Calculated properties

the substitutionally Bi-doped Σ5 (210)[001] symmetric tilt GB in fcc Cu (1 Bi per 0.14 nm² of GB, tension ⊥ GB, 0 K, fixed lateral cell, 30-site bicrystal, min. lateral size 3.6 Å, GB–GB distance 12 Å, ε = 0 at the clean bicrystal's length) was studied in r2SCAN meta-GGA, where its distance between the Cu-Cu neighbours that the load stretches most (at the highest stress) equals 3.79 Å, its radius of the largest void, to the nearest nucleus (at the highest stress) equals 2.4 Å and its largest lateral slip between neighbouring atoms (at the highest stress) equals 0.2 Å.